crystal & space group & case & theory & theoretical electronic band gap [eV] & observed \\
\hline
LaF3 & Fm-3m & - & PBE & 4.91 & LaF3 (P-3c1): band gap 9.7 eV \\
tetragonal La₂YGa₄Cl & I4/mcm & - & PBE & 0.00 & - \\
CuMoO₄-III & P1̄ & - & HSE06 & 3.37 & - \\
Mn2SeS & R3m & - & HSE06 & 3.05 & - \\
monoclinic C₃N₃Cl₃ & C2/c & - & r2SCAN+rVV10 & 4.03 & - \\
Ba₃AsI₃ perovskite & - & - & HSE06 & 1.40 & - \\
orthorhombic RaBiO₂Br & Cmcm & - & r2SCAN+rVV10 & 3.41 & - \\
monoclinic RbLi₃TiS₄ & P2 & - & r2SCANh & 3.36 & - \\
trigonal Sr₄Ta₂O₉ & P321 & - & HSE06 & 5.50 & Sr4Ta2O9 (cubic): band gap 4.81 eV (powder) \\
Cs5Pd2Pb10 & Amm2 & no spin & r2SCAN+rVV10 & 0.00 & - \\
hexagonal TaVH₂Se₄ & P6̄m2 & - & r2SCAN+rVV10 & 0.95 & - \\
rhombohedral LiGdS₂ & R3̄m & - & r2SCAN & 2.33 & - \\
rhombohedral Ni₄Al₃Si₂ & R3̄m & - & r2SCAN & 0.00 & - \\
tetragonal PbAu₂O₄ & I4₁/a & - & HSE06 & 1.65 & - \\
monoclinic LaCoOs₃B₄ & P2 & - & r2SCAN & 0.00 & - \\
Rb2CuAuBr6 & I4/mmm & - & HSE06 & 0.69 & - \\